DFT results

| Formula | Space group | Case | Theory | Calculated band gap [eV] |
|---|---|---|---|---|
| Co4NiSi10 | Immm | +1.6% biaxial strain in the (001) plane, other dimensions held | LDA | 0.0 |
| monoclinic Cu2 H2 O1 S1 | Pm, monoclinic | under biaxial strain of +0.8% in the (001) plane | HSEsol | 1.3 |